Calculated properties

Crystal; Symmetry; Theory; Result
Zr5Au4In; P4/mmm, no. 123; r²SCAN; "nearest neighbours (Zr–Au) 2.98 Å; nearest neighbours (In–In) 3.12 Å"
C7H19Cl2CuN3; P-1; HSE; sizes of the largest moments within atomic spheres (Cu) 0.67 μB